Computed values

Formula & Case & Method & Remark & Result \\
\hline
O-doped wurtzite Al0.75Sc0.25N with O on 6.25% of anion sites and charge-compensating vacancies on 2.08% of cation sites & (0001)-oriented film at +2% epitaxial strain, biaxial, one Al35Sc12N45O3 special quasirandom structure, uniform switching through the hexagonal layered (h-BN-type) phase & HSE06 on r2SCAN+rVV10 geometries & not checked against measurements & ferroelectric switching energy barrier 164.1 meV per formula unit \\
polar orthorhombic ZrO2 (space group Pca2_1) with 3.12% of the cations replaced by Si and 3.12% by Ti & fully relaxed, one Zr30SiTiO64 SQS, uniform switching through the tetragonal P4_2/nmc structure & DFT-r2SCAN & not checked against measurements; the polar phase is strongly distorted & ferroelectric switching energy barrier 19.9 meV per formula unit; relative energy of the reversed state (initial state = 0, dopants not redistributed) 12.7 meV per formula unit; P_sp (half the switching charge along c) 37.6 μC/cm2 \\
Lu-substituted wurtzite GaN (33.3% cation-site substitution) & (0001)-oriented film at 0% epitaxial strain, biaxial, one Ga32Lu16N48 special quasirandom structure, uniform switching through the hexagonal layered (h-BN-type) phase & HSE06 on r2SCAN+rVV10 geometries & not checked against measurements & ferroelectric switching energy barrier 358.5 meV per formula unit \\
cation-deficient wurtzite Zn0.67Mg0.33O with 4.17% of cation sites vacant to compensate Zr on 4.17% of cation sites & stress-free, single Zn28Mg16Zr2O48 special quasirandom structure, lowest-barrier path found without constraints for polarization reversal in 48 formula units & DFT (LDA) & not checked against measurements & ferroelectric switching energy barrier 18.0 meV per formula unit \\